DFT results

When NaMgHg2F8 (C2/m) is calculated with HSE06, the sizes of the largest moments within atomic spheres (Hg) is 0.17 μB.
When monoclinic Mn2Br3F (C2/m) is calculated with HSE06, the sizes of the largest moments within atomic spheres (Mn) is 4.28 μB.
We ran HSE06 on FrEu2Cr2F11 (I4/mmm) and found that its sizes of the largest moments within atomic spheres (Eu) is 6.85 μB and its sizes of the largest moments within atomic spheres (Cr) is 2.42 μB.
We ran HSE06 on monoclinic Ca2NbMoO6 (P21/c) and found that its sizes of the largest moments within atomic spheres (Mo) is 1.64 μB.
When monoclinic SrLaNiTaO6 (Cm) is calculated with HSE06, the sizes of the largest moments within atomic spheres (Ni) is 1.73 μB.
When rhombohedral CeSc(BO3)2 (R-3) is calculated with HSE06, the sizes of the largest moments within atomic spheres (Ce) is 0.95 μB.
We ran HSE06 on NaU3O8 (P-62m) and found that its sizes of the largest moments within atomic spheres (U) is 0.88 μB.
We ran HSE06 on monoclinic FeCrV2O8 (C2/m) and found that its sizes of the largest moments within atomic spheres (Fe) is 3.97 μB and its sizes of the largest moments within atomic spheres (Cr) is 2.37 μB.
We ran HSE06 on Cu5Mn2O2(PO4)4 (C2) and found that its sizes of the largest moments within atomic spheres (Mn) is 3.29 μB and its sizes of the largest moments within atomic spheres (Cu) is 0.78 μB.
When tetragonal MnAu2I4 (I-42m) is calculated with HSE06, the sizes of the largest moments within atomic spheres (Mn) is 4.53 μB.
When tetragonal CrZrVO6 (P42nm) is calculated with HSE06, the sizes of the largest moments within atomic spheres (Cr) is 2.39 μB and the sizes of the largest moments within atomic spheres (V) is 0.11 μB.
When monoclinic MnV4O12 (C2) is calculated with HSE06, the sizes of the largest moments within atomic spheres (Mn) is 2.54 μB.